Crystal & Space group & Theory & Result & expt. \\
\hline
CsRbO & Pnma & r2SCAN+rVV10 & crystal density 5.15 g/cm^3; energy above the convex hull of competing phases 16 meV atom⁻¹; crystal binding energy relative to isolated atoms 2.63 eV/atom & - \\
LiCo2O4 & P2/m & r2SCAN+U+rVV10 & crystal density 4.92 g/cm^3; energy above the convex hull of competing phases 57 meV atom⁻¹ & - \\
TaMo2Ge3Si3 & P4/nmm & PBE & crystal density 8.41 g/cm^3; energy above the convex hull of competing phases 37 meV atom⁻¹; crystal binding energy relative to isolated atoms 5.38 eV/atom; total density of states (TDOS) at EF 0.16 per eV per atom & - \\
Sr2MnPoO6 & Fm-3m & r2SCAN+U & crystal density 6.61 g/cm^3; energy above the convex hull of competing phases 58 meV atom⁻¹ & - \\
CaFe2Se4 & Cccm & r2SCAN & crystal density 4.57 g/cm^3; crystal binding energy relative to isolated atoms 3.99 eV/atom & - \\
Cs2KCd3 & P63/mmc & r2SCAN & crystal density 3.86 g/cm^3; energy above the convex hull of competing phases 91 meV atom⁻¹; total density of states (TDOS) at EF 0.96 per eV per atom & - \\
La2MgTiO6 (lanthanum magnesium titanate) & R-3 & r2SCAN & crystal density 6.10 g/cm^3; energy above the convex hull of competing phases 6 meV atom⁻¹; crystal binding energy relative to isolated atoms 6.69 eV/atom & - \\
Mn2Fe5O12 & R3 & r2SCAN+U & crystal density 5.14 g/cm^3; energy above the convex hull of competing phases 71 meV atom⁻¹; total density of states (TDOS) at EF 0.11 per eV per atom & - \\
Na2PtH6 & I4/mmm & r2SCAN & crystal density 3.63 g/cm^3; crystal binding energy relative to isolated atoms 2.80 eV/atom & - \\
orthorhombic thulium chromite & - & PBE & crystal density 8.26 g/cm^3; energy above the convex hull of competing phases -15 meV atom⁻¹ & - \\
La2Au7Sb3 & P321 & PBE & crystal density 11.89 g/cm^3; energy above the convex hull of competing phases 72 meV atom⁻¹; crystal binding energy relative to isolated atoms 3.63 eV/atom; total density of states (TDOS) at EF 0.46 per eV per atom & - \\
CsS & P-62m & r2SCAN & crystal density 3.40 g/cm^3; energy above the convex hull of competing phases 8 meV atom⁻¹; crystal binding energy relative to isolated atoms 2.94 eV/atom & CsS (Immm): density = 3.83 g/cm³ \\